| crystal | symmetry | theory | result |
|---|---|---|---|
| AlReO4 | Cmmm | r²SCAN | K0 250 GPa |
| CoSeTi | No. 160 | r²SCAN | V/N 15.1 Å³ per atom |